First-principles data

We ran Boltzmann equation in r2SCAN+rVV10 on RbTlGe2Te3 (space group P213) (temperature: 300) and found that its mean width of the phonons, as a share of their frequency, at 300 K by the Boltzmann equation in r2SCAN is 11.00 %. We ran Boltzmann equation in r2SCAN on Li2PtH6 (space group Fm-3m, no. 225) (temperature: 300) and found that its mean width of the phonons, as a share of their frequency, at 300 K by the Boltzmann equation in r2SCAN is 55.10 %.